Simulation summary

optPBE-vdW gives S substituting for O in Sc3InO (R-3m) (1 in 7) (remark: doubtful: it includes the strain energy of another functional's geometry) a ΔE_sub of 3.2 eV.
r²SCAN predicts that Al substituting for Pt in A15 Nb3Pt (Pm-3n) (1 in 8) has a unit cell dimension a of 5.172 angstrom, a ⟨dNN⟩ (dopant site, 12-fold coordination) of 2.856 angstrom and a volumetric strain based on volume per atom of 0.024 %.